Computed values

| Compound | System | Method | Remark | Lower bound on the uptake rate on Ru(0001) relative to that on SiOCH at 150 °C, as log10 | Lower bound on the uptake rate on Ru(0001) relative to that on SiOCH at 250 °C, as log10 | Lower bound on the uptake rate on Ru(0001) relative to that on SiOCH at 350 °C, as log10 | Upper limit of log10(R_Ru(0001)/R_SiOCH) for uptake at 150 °C | Upper limit of log10(R_Ru(0001)/R_SiOCH) for uptake at 250 °C | Upper limit of log10(R_Ru(0001)/R_SiOCH) for uptake at 350 °C |
|---|---|---|---|---|---|---|---|---|---|
| bare Ru(0001) vs. methylated amorphous SiO2 standing in for SiOCH, σ(Si-CH3) = 2.8 nm⁻², σ(OH) = 1.4 nm⁻² | initial uptake of tricarbonyl(1,3-cyclohexadiene)ruthenium after the inhibitor acetylacetone (enol) (100 Pa; a layer with a one-molecule gap in each cell wherever it stays), p_precursor = 10 Pa | transition-state theory on r2SCAN+rVV10 (no better than guessing on published processes) | this method missed its lab check on sticking probabilities; first steps on ideal surfaces, not a film's selectivity; one patch of a glass that a learned potential made; the limits are for a further step that takes 1 s or no time; the slab may have a lower form; this approach missed its lab check on selectivity; uptake on Ru(0001) may be too high | 14.6 | 13.1 | 12.0 | 15.6 | 15.1 | 13.5 |